r2SCAN+rVV10 predicts that a free-standing (110) film of 4 cation layers cut from rutile (P42/mnm) TiO2 (2×1 cell, with 1 × (O replaced by 2 Cl) on each face per 38 Å² cell) (remark: not checked against measurements) has a mean bond length of Cl bound to 1 cation (at the surface) of 2.20 Å, a mean Bader charge of Cl bound to 1 cation (at the surface) of -0.49 e, a mean bond length of Cl bound to 2 cations (at the surface) of 2.43 Å, a mean Bader charge of Cl bound to 2 cations (at the surface) of -0.60 e, a mean bond length of O bound to 2 cations (at the surface) of 1.80 Å and a mean Bader charge of O bound to 2 cations (at the surface) of -0.97 e.